Simulation summary

With HSE06, we obtain for a substitutional C impurity at the N site (CN) (site 2 of 4) in N3Sc2Y in Pmmm, no. 47 (1 in 12) (remark: doubtful) a net μ_spin per cell of 0.006 μB and a largest on-site spin moment of 0.001 μB.

Calculations on a neutral Se vacancy (next to 1 Bi and 2 In) in a sheet of BiInSe3 (20-atom cell) with PBE (remark: doubtful) yield a net μ_spin per cell of 0.222 μB and a largest on-site spin moment of 0.077 μB.

Calculations on a substitutional Ge impurity at the Ga site (GeGa) (site 3 of 4) in Ga4SSe3 in P3m1, no. 156 (under -2.4% of biaxial strain in the (0001) plane, 1 in 16) with HSE06 (remark: doubtful) yield a net μ_spin per cell of 0.500 μB and a largest on-site spin moment of 0.018 μB.

Calculations on a neutral F vacancy (4-fold site) in NaMgF3 in Pnma (40-atom cell) with r2SCAN yield a net μ_spin per cell of 1 μB and a largest on-site spin moment of 0.019 μB.